Computed values

When TlBiS2 (P63/mmc) (with the lattice vectors of TlInS2) is calculated with DFT-PBEsol, the mean distance to the nearest neighbour is 2.819 Å and the mean distance from the Bi site to its 6 nearest neighbours is 2.760 Å.
We ran DFT-PBE on Fe3Co2Ni (Cmmm) ((010)-plane biaxial strain: +1.5%, cell clamped out of plane) and found that its mean distance to the nearest neighbour is 2.475 Å, its shortest distance from Co to its first shell of neighbours is 2.460 Å and its longest distance from Co to its first shell of neighbours is 3.050 Å.
When RhCo3 (Cmmm) (+1.5% [001]/[010] shear strain) is calculated with DFT-PBE, the mean distance to the nearest neighbour is 2.483 Å, the shortest distance from Rh to its first shell of neighbours is 2.558 Å and the longest distance from Rh to its first shell of neighbours is 2.599 Å.
We ran DFT-PBE on InAl3N3As (P3m1) (on the lattice of InGa3N3As) and found that its mean distance to the nearest neighbour is 2.045 Å and its mean distance from the Al site to its first shell of neighbours is 2.034 Å.
We ran PBE+D3(BJ) on TiS2 (P-3m1) (+2.4% biaxial strain in the (0001) plane, other dimensions held) and found that its mean distance to the nearest neighbour is 2.428 Å, its shortest distance from S to its first shell of neighbours is 2.428 Å and its longest distance from S to its first shell of neighbours is 2.428 Å.
When Ru4Ge3Si (R3) ((0001)-plane biaxial strain: -2.25%, cell clamped out of plane) is calculated with DFT-r2SCAN, the mean distance to the nearest neighbour is 2.416 Å, the shortest distance from Ge to its first shell of neighbours is 2.417 Å and the longest distance from Ge to its first shell of neighbours is 2.961 Å.
When Co2NiCu2 (R3m) (-1.5% biaxial strain in the (0001) plane, other dimensions held) is calculated with DFT-PBEsol, the mean distance to the nearest neighbour is 2.415 Å, the shortest distance from Cu to its first shell of neighbours is 2.432 Å and the longest distance from Cu to its first shell of neighbours is 2.518 Å.
When RuCo5Cu (P-6m2) (+3.6% shear strain between [0001] and [1-100]) is calculated with DFT-PBE, the mean distance to the nearest neighbour is 2.459 Å, the shortest distance from Co to its first shell of neighbours is 2.404 Å and the longest distance from Co to its first shell of neighbours is 2.660 Å.